Calculated properties

4H-SiC, Cl-F pair (Cl_C–Fᵢ), 4H polytype, charge -1, spin 1/2, on the hexagonal site of C, about C1 symmetry, nucleus: Si with 4 C at 1.85 to 1.88 Å, 2.65 Å from the atom with the most spin by HSE06 hybrid DFT -> integrated spin magnetization in the atom's Voronoi volume 0.051 electrons, local s-channel spin population (PAW-sphere projection) 0.005 electrons, local p-channel spin population (PAW-sphere projection) 0.002 electrons, d-orbital spin population in the atom's PAW sphere 0.012 electrons
Ga dangling bond back-bonded to three N atoms near the interface of SiO₂ on the polar faces of GaN, 0.7 Å into the GaN from interface 1, the Ga face, (0001), of GaN against SiO2, total charge 0, reaction: among the atoms of Ga-F + H2O, a step that breaks Ga-F, Ga-O and Ga-O and forms Ga-O, Ga-O and Ga-F by HSE06 hybrid DFT (remark: one path at one site in one model; a more direct path may be much lower; not checked against measurements) -> transition state (TS) energy with the non-interacting neutral passivated defect and H₂O gas molecule as the reference 0.28 eV
Al₀.₂₅Ga₀.₇₅N/Si₃N₄ heterostructure formed on the polar surfaces of Al₀.₂₅Ga₀.₇₅N, Ga atom (bonded to 3 N at 1.95 to 1.97 Å; 1.7 Å from the defect's centre; 0.6 Å into the Al0.25Ga0.75N from the interface at the metal face (0001) of Al0.25Ga0.75N) at an N vacancy (charge +1; 1.2 Å into the amorphous Si3N4 from the interface at the metal face (0001) of Al0.25Ga0.75N) in a stack by r2SCAN ΔSCF on HSE06 geometries (remark: atoms' shifts narrowly missed their lab check; one small model of the interface) -> Ga 2p core-level shift (CLS) referenced to the same atom in the defect-free cell 0.68 eV
Bi-doped Σ9 (114)[11̄0] symmetric tilt grain boundary in bcc Mo, one solute atom per 0.84 nm² by r2SCAN meta-GGA (remark: only its sign was checked against measurements) -> change in Griffith work of interfacial separation per solute atom (Rice-Wang, negative if embrittling), solute kept at the site where cleavage finds it -2.04 eV, change in work of separation per unit area (solute left in its as-cleaved position) -0.39 J/m2
the reaction Ni(tmeda)Cl2* → Ni(CH3N(CH2)CH2CH2N(CH3)CH3)Cl2* + H* on Ni/Si-terminated NiSi(111) precovered with 2.6 H per nm², 1.54 nm² cell, tmeda: tetramethylethylenediamine by optB88-vdW//rev-vdW-DF2 (remark: the same calculation in rev-vdW-DF2 missed its lab check on clean surfaces' barriers; only an estimate, as no saddle converged) -> transition-state energy relative to the gas-phase reactant 0.45 eV
bilayer of GaSe-type GaInS2 (S-In-Ga-S from the bottom) on GaSe in AbbA CbbC stacking, sites lettered from the bottom, anions in capitals, strained to a common lattice by rev-vdW-DF2 with spin-orbit coupling (remark: not checked against measurements) -> VB maximum position w.r.t. the vacuum above the slab (at 0.18 of the Γ→K segment) -5.618 eV, VBM weight on layer 1 from the bottom 79 %, VBM weight on layer 2 from the bottom 21 %, E_CBM(Γ) − E_vac (top side) -4.605 eV, fraction of the CBM state localized on layer 1 from the bottom 13 %, fraction of the CBM state localized on layer 2 from the bottom 87 %
hydroxylated monoclinic HfO₂(1̄11) surface (2.3 terminal OH/nm², 2.3 bridging OH/nm²), C atom (in C6H19N3OTa; bonded to 3 H and N; one of 6 alike) of the adsorbed product of the step O-Ta(NMe2)4* + H2O → O-Ta(NMe2)3(OH)* + HNMe2 (earlier: Ta(NMe2)5 binds at O-H and loses NMe2 as HNMe2), coverage 0.76 per nm² by r2SCAN ΔSCF on r2SCAN+rVV10 geometries (remark: not checked against measurements; the product may have lower forms) -> core-level C 1s binding-energy shift relative to C bonded to 3 H and N in gaseous Ta(NMe2)5 -0.18 eV, initial-state part of the C 1s shift (relative to C bonded to 3 H and N in gaseous Ta(NMe2)5) 0.71 eV, final-state (screening) part of the C 1s shift (relative to C bonded to 3 H and N in gaseous Ta(NMe2)5) -0.89 eV
CH₃CH(CH₃)NH₂ on Al/Cu-terminated θ-CuAl₂(101) by optB88-vdW//rev-vdW-DF2 (remark: the same calculation in rev-vdW-DF2 missed its lab check on binding energies) -> Gibbs adsorption energy within the harmonic approximation at 200 °C and 10 Pa 0.09 eV, Gibbs adsorption energy within the harmonic approximation at 300 °C and 10 Pa 0.34 eV, Gibbs adsorption energy within the harmonic approximation at 400 °C and 10 Pa 0.59 eV